NaV4Mn3O12 (P-1) / r2SCAN / largest spin moment on one atom 4.270 μB